Calculations on AlCuSe4Si (#82) (ε_biax = -1.5% in the (001) plane) with LDA yield an energy relative to the unstrained cell of 2.534 meV/atom and a mean in-plane stress, positive in tension of -1.282 GPa.
Calculations on cubic Br6Rb2Sn (biaxially strained by +3% in the (110) plane, cell otherwise fixed) with PBEsol yield an energy relative to the unstrained cell of 4.528 meV/atom and a mean in-plane stress, positive in tension of 0.694 GPa.
Calculations on O4SiSn (#65) (-0.5% [001] uniaxial strain) with rigid-ion Morse (force field) yield an energy relative to the unstrained cell of 0.241 meV/atom and a uniaxial stress, positive in tension of -1.550 GPa.
With PET-MAD-S 1.6 (machine-learned potential), we obtain for Ba2O6TiZr (#25) (ε_biax = +2% in the (001) plane) an energy relative to the unstrained cell of 10.77 meV/atom and a mean in-plane stress, positive in tension of 5.977 GPa.
Calculations on FeLaNi4 (#187) (biaxially strained by +2.25% in the (0001) plane, cell otherwise fixed) with MACE-MPA-0 (machine-learned potential) yield an energy relative to the unstrained cell of 11.29 meV/atom and a mean in-plane stress, positive in tension of 5.126 GPa.
With MACE-MPA-0 (machine-learned potential), we obtain for Sc5AlN6 (C2/m) (-0.5% uniaxial strain along [100]) an energy relative to the unstrained cell of 0.310 meV/atom and a uniaxial stress, positive in tension of -1.808 GPa.
With MACE-MPA-0 (machine-learned potential), we obtain for orthorhombic Br2Ca (ε_biax = +2.4% in the (100) plane) (remark: doubtful) an energy relative to the unstrained cell of 3.497 meV/atom and a mean in-plane stress, positive in tension of 0.665 GPa.
With PBE, we obtain for m-Li2O3Zr (ε_biax = +1% in the (001) plane) an energy relative to the unstrained cell of 1.268 meV/atom and a mean in-plane stress, positive in tension of 1.995 GPa.
Calculations on AlGa2InO6 (#8) (ε_biax = +0.8% in the (001) plane) with MACE-MPA-0 (machine-learned potential) yield an energy relative to the unstrained cell of 1.297 meV/atom and a mean in-plane stress, positive in tension of 2.219 GPa.
With PBE, we obtain for GeN8Si4Zr (#82) (ε_biax = -0.8% in the (001) plane) an energy relative to the unstrained cell of 0.949 meV/atom and a mean in-plane stress, positive in tension of -1.747 GPa.
Calculations on epsilon-NTa (#189) (ε_biax = +1.5% in the (10-10) plane) with PET-OMat-S (machine-learned potential) yield an energy relative to the unstrained cell of 9.661 meV/atom and a mean in-plane stress, positive in tension of 8.733 GPa.
With r2SCAN, we obtain for NbO5V (#31) (-3% strain along the [010] axis, no transverse cell relaxation) (remark: doubtful) an energy relative to the unstrained cell of 7.441 meV/atom.
With PBE, we obtain for cubic CaF2 (biaxially strained by +2% in the (001) plane, cell otherwise fixed) (remark: doubtful) an energy relative to the unstrained cell of 5.326 meV/atom.
With MACE-MPA-0 (machine-learned potential), we obtain for Ge9Si3Sn4 (#8) (biaxially strained by -3% in the (100) plane, cell otherwise fixed) an energy relative to the unstrained cell of 22.66 meV/atom and a mean in-plane stress, positive in tension of -5.173 GPa.
Calculations on KNbO3 (#221) (ε_biax = +1% in the (001) plane) with PBEsol yield an energy relative to the unstrained cell of 3.359 meV/atom and a mean in-plane stress, positive in tension of 4.388 GPa.
Calculations on Al2C4Ti3W3 (#164) (ε_biax = -2.25% in the (10-10) plane) with PET-MAD-S 1.6 (machine-learned potential) yield an energy relative to the unstrained cell of 15.11 meV/atom and a mean in-plane stress, positive in tension of -8.999 GPa.
Calculations on Ge4Pb2SiSn (#38) (ε_biax = -1.5% in the (010) plane) with PBE yield an energy relative to the unstrained cell of 3.822 meV/atom and a mean in-plane stress, positive in tension of -1.417 GPa.
Calculations on AlGaInP3 (#156) (applied [0001]–[11-20] shear of +3%) with PBE yield an energy relative to the unstrained cell of 2.294 meV/atom and a shear stress of 1.082 GPa.
With PET-OMAD-S (machine-learned potential), we obtain for wurtzite SeZn (#186) (ε_biax = -2.4% in the (10-10) plane) an energy relative to the unstrained cell of 9.364 meV/atom and a mean in-plane stress, positive in tension of -2.795 GPa.
With r2SCAN, we obtain for FeVO3 (R3c) (-3% biaxial strain in the (0001) plane) (remark: doubtful) an energy relative to the unstrained cell of 20.80 meV/atom.
Calculations on B20 MnSi (ε_biax = -1.6% in the (001) plane) with PBEsol (remark: doubtful) yield an energy relative to the unstrained cell of 8.908 meV/atom.
Calculations on Ge3SiSn2 (#156) (ε_biax = +0.75% in the (0001) plane) with GFN1-xTB (tight binding) yield an energy relative to the unstrained cell of 1.079 meV/atom and a mean in-plane stress, positive in tension of 0.866 GPa.
Calculations on zinc-blende GaP (#216) (ε_biax = +0.8% in the (001) plane) with MACE-MPA-0 (machine-learned potential) yield an energy relative to the unstrained cell of 0.998 meV/atom and a mean in-plane stress, positive in tension of 0.953 GPa.
With PBEsol, we obtain for HfO4Ti (#12) (biaxially strained by +4.5% in the (001) plane, cell otherwise fixed) an energy relative to the unstrained cell of 61.32 meV/atom and a mean in-plane stress, positive in tension of 14.76 GPa.